Formula, Symmetry, System, Theory, Result
PbNi2InO6, R3, "neutral O vacancy, O-rich", r²SCAN, ΔEf 1.96 eV
CsHg2Br5, P21/m, gap: HSE06, the Bethe-Salpeter equation (on r2SCAN's bands), S1 exciton binding energy (BSE) 0.419 eV; energy offset ΔE of the lowest optically bright exciton from the lowest singlet state 5 meV; splitting between the lowest singlet and the first non-dark singlet 0.000 meV; total oscillator strength of the lowest bright exciton 0.61 per nm³; lowest bright exciton oscillator strength for optimally polarised light 1.8 per nm³; ΔEST 299.4 meV